1. Co1 Se4 V1 [Cm]: r²SCAN+rVV10 magnitude of the V quadrupole coupling constant 5.74 MHz, max. NQR freq. (V) 1.16 MHz
2. Cu1 In2 Sc6 [P-62m]: r²SCAN magnitude of the In quadrupole coupling constant 340 MHz, max. NQR freq. (In) 56.6 MHz
3. Rh1 Ru1 Sb1 Ti1 [I-4m2]: r²SCAN magnitude of the Ru quadrupole coupling constant 24.7 MHz, max. NQR freq. (Ru) 7.40 MHz, electric field gradient V_zz at Rh -1.71 ×10²¹ V/m², EFG asymmetry parameter η at the Rh site 0.00, electric field gradient V_zz at Sb 3.16 ×10²¹ V/m², EFG asymmetry parameter η at the Sb site 0.00
4. Mo1 Se4 Ta1 [P-6m2]: r²SCAN+rVV10 magnitude of the Mo quadrupole coupling constant 4.30 MHz, max. NQR freq. (Mo) 1.29 MHz
5. In3 Mg3 Ni1 Pd2 [P-62m]: r²SCAN magnitude of the Ni quadrupole coupling constant 8.88 MHz, max. NQR freq. (Ni) 4.44 MHz, electric field gradient V_zz at In -7.87 ×10²¹ V/m², EFG asymmetry parameter η at the In site 0.41, magnitude of the In quadrupole coupling constant 147 MHz, max. NQR freq. (In) 24.1 MHz
6. Bi1 Ca1 Pd1 [Pnma]: r²SCAN magnitude of the Pd quadrupole coupling constant 58.9 MHz, max. NQR freq. (Pd) 17.6 MHz, electric field gradient V_zz at Bi 27.5 ×10²¹ V/m², EFG asymmetry parameter η at the Bi site 0.06, magnitude of the Bi quadrupole coupling constant 281 MHz, max. NQR freq. (Bi) 46.8 MHz
7. La6Ge2SbSe3 [C2/m]: r²SCAN+rVV10 magnitude of the Sb quadrupole coupling constant 31.2 MHz, max. NQR freq. (Sb) 8.78 MHz
8. Ba1 F4 K1 Li1 [Cmcm]: r²SCAN magnitude of the Li quadrupole coupling constant 0.147 MHz, max. NQR freq. (Li) 0.073 MHz, electric field gradient V_zz at Ba -6.97 ×10²¹ V/m², EFG asymmetry parameter η at the Ba site 0.18, magnitude of the Ba quadrupole coupling constant 39.8 MHz, max. NQR freq. (Ba) 20.0 MHz
9. Fe6 Ga1 Ti1 [P4/mmm]: r²SCAN magnitude of the Ga quadrupole coupling constant 0.452 MHz, max. NQR freq. (Ga) 0.226 MHz
10. HfZrZn3 [Cmcm]: r²SCAN magnitude of the Zr quadrupole coupling constant 49.0 MHz, max. NQR freq. (Zr) 14.6 MHz
11. Mn1 Pd14 Zn1 [Amm2]: r²SCAN magnitude of the Zn quadrupole coupling constant 4.79 MHz, max. NQR freq. (Zn) 1.27 MHz
12. Al2 Co1 Ir2 Mn1 V2 [P-4m2]: r²SCAN magnitude of the Mn quadrupole coupling constant 4.52 MHz, max. NQR freq. (Mn) 1.36 MHz, electric field gradient V_zz at Co -0.15 ×10²¹ V/m², EFG asymmetry parameter η at the Co site 0.00, magnitude of the Co quadrupole coupling constant 1.53 MHz, max. NQR freq. (Co) 0.328 MHz
13. N1 S1 Ta1 [R-3m]: r²SCAN+rVV10 magnitude of the N quadrupole coupling constant 0.361 MHz, max. NQR freq. (N) 0.270 MHz, electric field gradient V_zz at S -2.79 ×10²¹ V/m², EFG asymmetry parameter η at the S site 0.00, magnitude of the S quadrupole coupling constant 4.68 MHz, max. NQR freq. (S) 2.34 MHz
14. Mg2MoRh5B2 [P4/mbm]: r²SCAN magnitude of the Mo quadrupole coupling constant 5.45 MHz, max. NQR freq. (Mo) 1.64 MHz, electric field gradient V_zz at B 0.18 ×10²¹ V/m², EFG asymmetry parameter η at the B site 0.45, magnitude of the B quadrupole coupling constant 0.180 MHz, max. NQR freq. (B) 0.093 MHz
15. Ge1 Pb1 Te3 Tl1 [P21/m]: r²SCAN+rVV10 magnitude of the Ge quadrupole coupling constant 31.9 MHz, max. NQR freq. (Ge) 5.29 MHz
16. Cu1 O6 Se1 Zn2 [C2/c]: r²SCAN+U magnitude of the Zn quadrupole coupling constant 10.6 MHz, max. NQR freq. (Zn) 2.97 MHz, electric field gradient V_zz at Se 0.70 ×10²¹ V/m², EFG asymmetry parameter η at the Se site 0.27
17. NaBa2O [Cmme]: r²SCAN+rVV10 magnitude of the Ba quadrupole coupling constant 93.3 MHz, max. NQR freq. (Ba) 49.5 MHz, electric field gradient V_zz at O -1.15 ×10²¹ V/m², EFG asymmetry parameter η at the O site 0.11, magnitude of the O quadrupole coupling constant 0.709 MHz, max. NQR freq. (O) 0.212 MHz
18. Cr1 O2 Pt1 [R-3m]: r²SCAN+U magnitude of the O quadrupole coupling constant 3.96 MHz, max. NQR freq. (O) 1.19 MHz
19. Cu1 La2 Pd6 [C2/m]: r²SCAN magnitude of the Cu quadrupole coupling constant 24.0 MHz, max. NQR freq. (Cu) 12.2 MHz
20. Ca1 Ni1 Pd1 Si2 [I-4m2]: r²SCAN magnitude of the Ni quadrupole coupling constant 2.39 MHz, max. NQR freq. (Ni) 1.20 MHz, electric field gradient V_zz at Pd 1.34 ×10²¹ V/m², EFG asymmetry parameter η at the Pd site 0.00, magnitude of the Pd quadrupole coupling constant 21.5 MHz, max. NQR freq. (Pd) 6.44 MHz
21. Al2 Ca1 N4 Si1 [Pmn21]: r²SCAN magnitude of the Al quadrupole coupling constant 4.85 MHz, max. NQR freq. (Al) 1.28 MHz, electric field gradient V_zz at Si -1.41 ×10²¹ V/m², EFG asymmetry parameter η at the Si site 0.61
22. LaCuSb [P-6m2]: r²SCAN magnitude of the Cu quadrupole coupling constant 6.30 MHz, max. NQR freq. (Cu) 3.15 MHz, electric field gradient V_zz at Sb -7.69 ×10²¹ V/m², EFG asymmetry parameter η at the Sb site 0.00, magnitude of the Sb quadrupole coupling constant 101 MHz, max. NQR freq. (Sb) 30.3 MHz
23. H1 Na1 O7 P2 Zn1 [P-1]: r²SCAN magnitude of the Zn quadrupole coupling constant 6.39 MHz, max. NQR freq. (Zn) 1.81 MHz, electric field gradient V_zz at H 1.50 ×10²¹ V/m², EFG asymmetry parameter η at the H site 0.22, magnitude of the H quadrupole coupling constant 0.103 MHz, max. NQR freq. (H) 0.083 MHz
24. Ti2TaMo2 [R-3m]: r²SCAN magnitude of the Ta quadrupole coupling constant 401 MHz, max. NQR freq. (Ta) 85.9 MHz, electric field gradient V_zz at Mo -2.25 ×10²¹ V/m², EFG asymmetry parameter η at the Mo site 0.00, magnitude of the Mo quadrupole coupling constant 1.20 MHz, max. NQR freq. (Mo) 0.359 MHz
25. Cu1 Ir1 Ni2 [Cmmm]: r²SCAN magnitude of the Cu quadrupole coupling constant 5.64 MHz, max. NQR freq. (Cu) 2.99 MHz
26. Nb1 S6 Zr2 [C2/m]: r²SCAN+rVV10 magnitude of the Nb quadrupole coupling constant 44.5 MHz, max. NQR freq. (Nb) 6.90 MHz
27. C10H12Co2N2O10 [P21/c]: r²SCAN+rVV10 magnitude of the Co quadrupole coupling constant 112 MHz, max. NQR freq. (Co) 22.9 MHz
28. TmTiO3Cl [C2/m]: r²SCAN magnitude of the Cl quadrupole coupling constant 2.19 MHz, max. NQR freq. (Cl) 1.10 MHz
29. CaC2-type barium dioxide: r²SCAN magnitude of the O quadrupole coupling constant 18.1 MHz, max. NQR freq. (O) 5.44 MHz
30. Ba2 N2 O12 Si6 Sr1 [P-3]: r²SCAN magnitude of the N quadrupole coupling constant 1.55 MHz, max. NQR freq. (N) 1.17 MHz
31. ilmenite-type lithium metaarsenate [R-3]: r²SCAN magnitude of the As quadrupole coupling constant 11.5 MHz, max. NQR freq. (As) 5.73 MHz, electric field gradient V_zz at O -11.4 ×10²¹ V/m², EFG asymmetry parameter η at the O site 0.85, magnitude of the O quadrupole coupling constant 7.06 MHz, max. NQR freq. (O) 1.91 MHz
32. Mg2RuGa3 [P63/mmc]: r²SCAN magnitude of the Ru quadrupole coupling constant 25.5 MHz, max. NQR freq. (Ru) 7.66 MHz, electric field gradient V_zz at Ga -9.88 ×10²¹ V/m², EFG asymmetry parameter η at the Ga site 0.71, magnitude of the Ga quadrupole coupling constant 40.9 MHz, max. NQR freq. (Ga) 22.1 MHz